- (100) SrAuSi₃ surface (No. 107), 8.9 Å film: r2SCAN (remark: doubtful: it includes the strain energy of another functional's geometry) surface energy 0.76 J/m²
- (111) cuprite-type Ag₂O surface, 11.1 Å film: PET-MAD-S 1.6 (machine-learned potential) surface energy 0.66 J/m²
- (010) ZrGa₂ surface (No. 65), 19.5 Å film: MACE-MPA-0 (machine-learned potential) surface energy 1.30 J/m²
- (112̄0) Cd₅S₂SeTe₂ surface (No. 160), 8.7 Å film: PBEsol surface energy 0.26 J/m²
- thorium brannerite (ThTi₂O₆), (010) surface plane, 3.8 Å film: PBEsol surface energy 0.79 J/m²
- (111) L12 Fe₃Pd surface, 8.6 Å film: PBEsol (remark: doubtful: it includes the strain energy of another functional's geometry) surface energy 2.17 J/m²
- (001) rutile MgF₂ surface, 10.7 Å film: rVV10 (remark: doubtful: it includes the strain energy of another functional's geometry) surface energy 1.19 J/m²
- (112̄0) TiS surface (No. 187), 9.6 Å film: MACE-MPA-0 (machine-learned potential) surface energy 1.34 J/m²
- MnFeCoNi (Pmm2), (110) surface, 4.0 Å film: r²SCAN+rVV10 (remark: doubtful: it includes the strain energy of another functional's geometry) surface energy 1.92 J/m²
- (100) RuAuGe₂ surface (No. 31), 5.5 Å film: PET-OMat-S (machine-learned potential) surface energy 1.06 J/m²
- (112̄0) AlB2-type YB₂ surface, 11.5 Å film: optB88-vdW (remark: doubtful: it includes the strain energy of another functional's geometry) surface energy 2.15 J/m²
- (101) ordered Na₂S₀.₅Se₀.₅ surface (No. 123), 3.8 Å film: r2SCAN surface energy 0.29 J/m²
- CdSb (Pbca), (001) surface, 4.3 Å film: revPBE (remark: doubtful: it includes the strain energy of another functional's geometry) surface energy 0.18 J/m²
- Zr3Ga2 (P4/mbm), (100) surface, 10.9 Å film: RPBE (remark: doubtful: it includes the strain energy of another functional's geometry) surface energy 1.82 J/m²
- (001) TiMoSi₄ surface (No. 13), 5.9 Å film: r2SCAN (remark: doubtful: it includes the strain energy of another functional's geometry) surface energy 1.93 J/m²
- (101) CoPtSi₄ surface (No. 123), 9.6 Å film: PBE surface energy 1.06 J/m²
- (001) rutile-type VF₂ surface, 8.2 Å film: LDA+U (remark: doubtful: it includes the strain energy of another functional's geometry) surface energy 1.43 J/m²
- (110) chalcopyrite CuAlS₂ surface, 5.7 Å film: MACE-MPA-0 (machine-learned potential) surface energy 0.47 J/m²
- Ge2SeTe (Cm), (010) surface, 10.1 Å film: r2SCAN surface energy 0.33 J/m²
- (0001) Ir₂ZnSi₂ surface (No. 164), 16.5 Å film: rev-vdW-DF2 (remark: doubtful: it includes the strain energy of another functional's geometry) surface energy 1.55 J/m²
- TiTaCAl (R3m), (11-20) surface, 6.1 Å film: PBE surface energy 2.53 J/m²
- (112̄0) ordered AlP₀.₅As₀.₅ surface (No. 156), 4.0 Å film: SevenNet-l3i5 (machine-learned potential) surface energy 0.63 J/m²
- (112̄0) MnFePtNi surface (No. 160), 5.3 Å film: PBEsol (remark: not the ground state) surface energy 2.29 J/m²
- (112̄0) Al₃PAs₂ surface (No. 156), 4.0 Å film: PBE surface energy 0.60 J/m²